Computed values

We ran r2SCAN on an additional S atom in a-Ti<sub>37</sub>Al<sub>27</sub>C<sub>36</sub> (in one cell, at the highest saddle of the easiest endless path, with nearby atoms Al 2.23, Al 2.33, Al 2.36, Ti 2.39, Ti 2.66 Å away) (remark: a learned potential made the glass) and found that its rough estimate of the partial volume of sulfur is 15.2 Å³ and its displacement of the most displaced host atom (Al) is 0.65 Å.